formula  case  method  remark  result
clean (100) surface of TiN  N atom (bonded to H, and to Ti of the surface) of intact adsorbed NH, coverage 0.86 per nm²  r2SCAN ΔSCF on r2SCAN+rVV10 geometries  its lab check passed, but had no case like this; a bond of the surface opens  core-level N 1s binding energy (from the Fermi level, calibrated to one measured line) 395.89 eV; core-level N 1s binding-energy shift (relative to the substrate's own line) -1.33 eV; initial-state part of the N 1s shift (relative to the substrate's own line) -1.75 eV; final-state (screening) part of the N 1s shift (relative to the substrate's own line) 0.42 eV
clean (10-10) surface of AlN  surface N atom (bonded to 3 Al, and to Si of the adsorbate; 0.2 Å above the adsorbate-free surface's top heavy atom) beside reacted SiH2I2 (split into H2ISi (on Al and N) and I (on Al)), coverage 1.08 per nm²  r2SCAN ΔSCF on r2SCAN+rVV10 geometries  its lab check passed, but had no case like this; other products may be lower  core-level N 1s binding energy (from the vacuum level of the adsorbate-free surface, calibrated to one measured line) 402.36 eV; core-level N 1s binding-energy shift (relative to the substrate's own line) 1.25 eV; initial-state part of the N 1s shift (relative to the substrate's own line) 1.15 eV; final-state (screening) part of the N 1s shift (relative to the substrate's own line) 0.10 eV
β-Si3N4(10-10) with 4.5 NH2 and 4.5 NH per nm²  surface N atom (bonded to 2 H and Si, and to Al of the adsorbate; donating an H bond to N; level with the adsorbate-free surface's top heavy atom; one of 2 alike) beside intact adsorbed AlCl3, coverage 0.76 per nm²  r2SCAN ΔSCF on r2SCAN+rVV10 geometries  its lab check passed, but had no case like this  core-level N 1s binding energy (from the vacuum level of the adsorbate-free surface, calibrated to one measured line) 403.18 eV; core-level N 1s binding-energy shift (relative to the substrate's own line) 1.83 eV; initial-state part of the N 1s shift (relative to the substrate's own line) 1.06 eV; final-state (screening) part of the N 1s shift (relative to the substrate's own line) 0.77 eV
bare TiSi$_{2}$ (001) substrate (C54 phase)  N atom (in C9H17N2Zr; bonded to 2 C and Zr, and to Ti of the surface) of reacted ZrCp(NMe2)3 (split into C9H17N2Zr (on Si and Ti) and C2H6N (on Ti)), coverage 0.64 per nm²  PBEsol ΔSCF on r2SCAN+rVV10 geometries  its lab check passed, but had no case like this; the thin slab distorts; the surface is metastable, as it has a lower form; other products may be lower  core-level N 1s binding energy (from the Fermi level, calibrated to one measured line) 398.54 eV
clean Cu(111) surface  N atom (bonded to 2 C and Ti, and to Cu of the surface; one of 2 alike) of intact adsorbed Ti(NMe2)4, coverage 0.67 per nm²  PBEsol ΔSCF on r2SCAN+rVV10 geometries  its lab check passed, but had no case like this  core-level N 1s binding energy (from the Fermi level, calibrated to one measured line) 398.53 eV
Si(100)-(2×1), with one OH and one H on each dimer, and every OH on the same side of the row  N atom (in C6H19AlN3; bonded to 2 C and Al; accepting an H bond from O) of reacted Al(NMe2)3 (turned into C6H19AlN3 (with H from the slab, on O)), coverage 0.85 per nm²  HSE06 ΔSCF on r2SCAN+rVV10 geometries  its lab check passed, but had no case like this; the surface is metastable, as it has a lower form; other products may be lower  core-level N 1s binding energy (from the vacuum level of the adsorbate-free surface, calibrated to one measured line) 402.74 eV
hydroxylated monoclinic HfO$_{2}$(-111) surface (2.3 terminal OH/nm², 2.3 bridging OH/nm²)  N atom (in C6H17HfN3; bonded to 2 C and Hf, and to Hf of the surface; N-C 1.38 to 1.47 Å, N-Hf 2.25 Å, N-surface Hf 2.39 Å) of the adsorbed product of the step O-Hf(NMe2)3* + O → O-Hf(NMe2)2(NMeCH2)* + OH (earlier: Hf(NMe2)4 binds at O-H and loses NMe2 as HNMe2), coverage 0.76 per nm²  PBEsol ΔSCF on r2SCAN+rVV10 geometries  its lab check passed, but had no case like this; the product may have lower forms  core-level N 1s binding energy (from the vacuum level of the adsorbate-free surface, calibrated to one measured line) 403.77 eV
a-InGaZnO$_{4}$ (6.9 OH/nm²)  N atom (in C12H33N4Zr; bonded to 2 C and Zr; one of 2 alike) of reacted Zr(NEtMe)4 (turned into C12H33N4Zr (with H from the slab, on Ga and O)), coverage 0.43 per nm²  PBEsol ΔSCF on r2SCAN+rVV10 geometries  its lab check passed, but had no case like this; one small patch, and a learned potential made the glass; the surface is metastable, as it has a lower form; other products may be lower  core-level N 1s binding energy (from the vacuum level of the adsorbate-free surface, calibrated to one measured line) 402.02 eV
clean (10-10) surface of GaN  surface N atom (bonded to 3 Ga, and to C of the adsorbate; 0.3 Å below the adsorbate-free surface's top heavy atom) beside intact adsorbed CO2, coverage 1.01 per nm²  PBEsol ΔSCF on r2SCAN+rVV10 geometries  its lab check passed, but had no case like this  core-level N 1s binding energy (from the vacuum level of the adsorbate-free surface, calibrated to one measured line) 402.92 eV; core-level N 1s binding-energy shift (relative to the substrate's own line) 0.84 eV